Simulation summary

(111)-oriented Br6 Rb2 W1 surface (Fm-3m), 6.0 Å film by r2SCAN meta-GGA -> WF 4.23 eV
(101)-oriented Ag1 In4 Rh5 surface (P4/mmm), 6.2 Å film by HSE06 hybrid DFT -> WF 3.91 eV
Mo2 Nb2 Zr1, film with its surfaces parallel to the (001) planes, about 9 Å thick (on the ordered crystal's own axes) by r2SCAN meta-GGA -> WF 4.49 eV
CrZrTaC3 (Imm2), (010) surface, 6.7 Å film by r2SCAN meta-GGA -> WF 3.88 eV
LaCo2Ga5 (Immm), (100) surface, 9.9 Å film by GGA-PBEsol -> WF 4.29 eV
(100)-oriented Co3 Ni3 Pd1 surface (I4mm), 6.3 Å film by r2SCAN meta-GGA -> WF 4.54 eV
La2Ir2Pt2P3 (I-4m2), (100) surface, 8.2 Å film by r²SCAN+SOC -> WF 3.99 eV
Hf2PtAu (P21/m), (001) surface, 12.6 Å film by GGA-PBEsol -> WF 3.28 eV
BaAu2Ga2 (I4/mmm), (100) surface, 6.8 Å film by GGA-PBEsol -> WF 3.38 eV
(11-20)-oriented Cu2 Ni1 Sr1 surface (R-3m), 4.1 Å film by GGA-PBEsol -> WF 3.87 eV
(110)-oriented Co1 Ru1 Sc1 Zr1 surface (F-43m), 11.2 Å film by GGA-PBEsol -> WF 4.09 eV
(100)-oriented Al1 Y8 surface (I4/mmm), 10.4 Å film by GGA-PBEsol -> WF 3.03 eV